Computed values

| Crystal | Case | Theory | Remark | Core-level Si 2p binding-energy shift (relative to the mean line inside the Si) [eV] |
|---|---|---|---|---|
| Hf0.5Zr0.5O2 on Si(001) with an interfacial SiO2 layer | Si atom (bonded to 1 H at 1.49 Å and 3 Si at 2.37 to 2.43 Å; 0.5 Å into the Si from the Si/SiO2 interface at the channel's upper face) in a stack | HSE06 ΔSCF | atoms' shifts narrowly missed their lab check; one small model of the interface; the frozen core made Si's shifts 12% too large in test molecules | 0.25 |